CoLaN$_3$ (space group Cmmm) was studied in r²SCAN, where its lanthanum 5d density of states at the Fermi energy per eV per lanthanum atom equals 0.067, its lanthanum 4f density of states at the Fermi energy per eV per lanthanum atom equals 0.028, its cobalt 3d density of states at the Fermi energy per eV per cobalt atom equals 0.42 and its nitrogen 2p density of states at the Fermi energy per eV per nitrogen atom equals 0.13.
Within r²SCAN, Ir$_2$NbSrTa (space group I$\bar{4}$m2) is found to have a strontium 4d density of states at the Fermi energy per eV per strontium atom of 0.49, a tantalum 5d density of states at the Fermi energy per eV per tantalum atom of 0.64, a niobium 4d density of states at the Fermi energy per eV per niobium atom of 0.71 and an iridium 5d density of states at the Fermi energy per eV per iridium atom of 0.20.